Simulation summary

InGaZnO4 (space group R3m) (+1.5% uniaxial strain along [1-100]) was studied in DFT-PBEsol, where its minimum optical phonon frequency ω_min at the Γ point (imaginary modes negative) equals 86.42 cm^-1. K2PbSnSb2 (space group P3m1) was studied in DFT-PBEsol (remark: doubtful: the gap is so narrow that the bands may be inverted), where its hole effective mass (harmonic mean over directions) equals 0.259 m₀. Within DFT-PBEsol, Ba2ZnO2ClBr (space group I4mm) is found to have a cell volume per atom of 20.7 Å³ per atom. Within TASK, MgS (space group R3m) is found to have a calculated smallest valence-to-conduction band gap at the same k-point of 5.971 eV. cubic indium phosphide (space group F-43m) ([001], [110] shear strain component = +1.8%) was studied in HSEsol, where its calculated E_g equals 1.39 eV. In the lab, unstrained InP (F-43m) shows a band gap of 1.35 eV (300 K). Within GAM, Sr2IrGa (space group R3m) is found to have a near-Fermi-level density of states (DOS, window half-width ≈ 0.2 eV) of 0.660 states/eV per atom. Within MS2, ZnIrHfMg (space group F-43m) (using the MgTiIrZn cell parameters) is found to have a near-Fermi-level density of states (DOS, window half-width ≈ 0.2 eV) of 0.521 states/eV per atom and a ⟨v_F⟩ of 4.933 10⁵ m/s. PdAuZn (space group Cm) (-1.5% biaxial strain in the (001) plane) was studied in PET-OMat-S (machine-learned potential), where its cell volume per atom equals 15.6 Å³ per atom.